DFT results

We ran OFR2 on CoMn3Ni4 in P4/mmm (+2.4% strain along [110], no Poisson relaxation) (remark: not the ground state) and found that its density of states within about 0.2 eV of the Fermi level is 1.163 states/eV per atom, its spin polarisation near the Fermi level is 20.03 % and its largest spin moment on one atom is 2.117 μB.

When ScAg5Si in P4/mmm is calculated with r2SCAN, the density of states within about 0.2 eV of the Fermi level is 0.483 states/eV per atom.

When InNi2Sn in P4/mmm is calculated with HSE06, the density of states within about 0.2 eV of the Fermi level is 0.214 states/eV per atom, the mean Fermi velocity is 10.20 10⁵ m/s, the shear modulus (Hill average) is 37.89 GPa, the Young's modulus (Hill average) is 103.6 GPa, the elastic constant C11 is 184.4 GPa and the elastic constant C12 is 90.61 GPa.

When LuO3 in Cmcm is calculated with AM05, the density of states within about 0.2 eV of the Fermi level is 1.101 states/eV per atom.

When AuO in P42/mmc is calculated with LDA, the density of states within about 0.2 eV of the Fermi level is 0.368 states/eV per atom and the mean Fermi velocity is 4.242 10⁵ m/s.

When Sn2Pb3Si3 in Cmm2 (+1% biaxial (001) strain at constant perpendicular cell length) is calculated with PBEsol+D3(BJ), the density of states within about 0.2 eV of the Fermi level is 0.173 states/eV per atom.

When Ta3Cr in P4/mmm is calculated with WC, the density of states within about 0.2 eV of the Fermi level is 1.225 states/eV per atom and the mean Fermi velocity is 4.430 10⁵ m/s.

We ran rev-vdW-DF2 on Ti4SiCN2 in Pmm2 (lattice parameters set to Mo4SiCN2 values) and found that its density of states within about 0.2 eV of the Fermi level is 0.545 states/eV per atom.

When HfV2Al4 in I4/mmm (lattice parameters set to HfV2Ga4 values) is calculated with PBEsol, the density of states within about 0.2 eV of the Fermi level is 0.459 states/eV per atom.

We ran WC on Ni2AuCd in P4/mmm and found that its density of states within about 0.2 eV of the Fermi level is 1.028 states/eV per atom and its mean Fermi velocity is 2.786 10⁵ m/s.

When Ca2CuZn3 in R-3m is calculated with LDA, the density of states within about 0.2 eV of the Fermi level is 0.560 states/eV per atom.

We ran r²SCAN+rVV10 on LiZrCu4 in F-43m and found that its density of states within about 0.2 eV of the Fermi level is 0.556 states/eV per atom.

We ran v2-sregTM on TaMo8 in I4/mmm (strained +2.25% in shear between [001] and [100]) and found that its density of states within about 0.2 eV of the Fermi level is 0.516 states/eV per atom.

We ran r²SCAN+D4 on AlCu in P6/mmm (under uniaxial strain of +1.2% in the [1-100] direction) and found that its density of states within about 0.2 eV of the Fermi level is 0.284 states/eV per atom, its energy relative to the unstrained cell is 0.737 meV/atom and its uniaxial stress, positive in tension is 1.506 GPa.

We ran TM on TiV4W in F-43m (-1% biaxial strain in the (001) plane) and found that its density of states within about 0.2 eV of the Fermi level is 1.565 states/eV per atom, its energy relative to the unstrained cell is 2.449 meV/atom and its mean in-plane stress, positive in tension is -2.673 GPa.

We ran HSE06 on TiAgZnCd in P4mm and found that its density of states within about 0.2 eV of the Fermi level is 0.535 states/eV per atom and its mean Fermi velocity is 5.076 10⁵ m/s.

We ran r2SCAN on VCrC in P3m1 (lattice parameters set to HfCrC values) and found that its density of states within about 0.2 eV of the Fermi level is 0.691 states/eV per atom and its mean Fermi velocity is 2.713 10⁵ m/s.

When SrLaPt2P2 in P-3m1 is calculated with WC, the density of states within about 0.2 eV of the Fermi level is 0.226 states/eV per atom.

We ran rSCAN on Cu2Au in Immm (on the lattice of Pd2Au) and found that its density of states within about 0.2 eV of the Fermi level is 0.295 states/eV per atom and its mean Fermi velocity is 10.07 10⁵ m/s.

When V4IrAu in P4/mmm is calculated with PBEsol+SOC, the density of states within about 0.2 eV of the Fermi level is 1.525 states/eV per atom.

We ran HSE06 on NbRuPdCu in Pmmm and found that its density of states within about 0.2 eV of the Fermi level is 0.178 states/eV per atom, its mean Fermi velocity is 5.434 10⁵ m/s, its shear modulus (Hill average) is 99.14 GPa, its Young's modulus (Hill average) is 259.5 GPa, its Poisson's ratio (Hill average) is 0.309 and its longitudinal speed of sound in a polycrystal is 5.797 km/s.

When Co2Ni4In2BC in I4/mmm (lattice parameters set to Ir2Ni4In2BC values) is calculated with PBEsol, the density of states within about 0.2 eV of the Fermi level is 0.615 states/eV per atom, the spin polarisation near the Fermi level is -14.05 % and the largest spin moment on one atom is 0.817 μB.

We ran rMS-RPBEl on Ta5Zr in Cmmm and found that its density of states within about 0.2 eV of the Fermi level is 1.489 states/eV per atom.

When In2N in R-3m (lattice parameters set to Sc2N values) is calculated with HSE06+D3(BJ), the density of states within about 0.2 eV of the Fermi level is 0.211 states/eV per atom.

When CoPdSi in F-43m (on the lattice of IrPdSi) is calculated with LDA+SOC, the density of states within about 0.2 eV of the Fermi level is 0.746 states/eV per atom and the largest spin moment on one atom is 0.001 μB.

When TiV2CN2 in P3m1 is calculated with AM05, the density of states within about 0.2 eV of the Fermi level is 0.818 states/eV per atom and the largest spin moment on one atom is 0.018 μB.

We ran PBEsol+SOC on TiAlO3 in R-3 and found that its density of states within about 0.2 eV of the Fermi level is 0.391 states/eV per atom, its largest spin moment on one atom is 0.830 μB and its largest orbital moment on one atom, in size is 0.016 μB.

When AuAg3 in I4/mmm ((001) in-plane biaxial strain of -2%) is calculated with LDA, the density of states within about 0.2 eV of the Fermi level is 0.262 states/eV per atom and the mean Fermi velocity is 12.86 10⁵ m/s.

We ran HSE06 on YNiSb in P63/mmc (remark: doubtful: the k-mesh, or the interpolation on it, may be too coarse) and found that its density of states within about 0.2 eV of the Fermi level is 0.318 states/eV per atom.

We ran r2SCAN on PdPtAgAl in I4/mmm and found that its density of states within about 0.2 eV of the Fermi level is 0.259 states/eV per atom.

When Ir2Ag5 in C2/m is calculated with r2SCAN, the density of states within about 0.2 eV of the Fermi level is 0.719 states/eV per atom.

We ran optB88-vdW on Zr4PdHg in P4/mmm and found that its density of states within about 0.2 eV of the Fermi level is 0.836 states/eV per atom.